Formula; Space group; System; Functional; Calculated part of the gap that surface states fill [eV]; Calculated reach of filled surface states into the gap [eV]; Calculated reach of empty surface states into the gap [eV]
anglesite (plumbous sulfate); Pnma; face: (0 0 1); a search for surface states (r2SCAN); 0.16; 0.16; 0.00